We ran GGA-PBEsol on hexagonal BiF3 in P63/mmc (at 5 GPa) and found that its onset of strong absorption (10 per μm) is 5.380 eV, its reflectance at 589 nm is 12.21 %, its refractive index at 589 nm is 2.074, its extinction coefficient at 589 nm is 0.000, its refractive index at 193 nm is 2.629 and its extinction coefficient at 193 nm is 1.216. As measured, BiF3 (phase not stated) at ambient pressure has a refractive index of 1.74 (at 589 nm).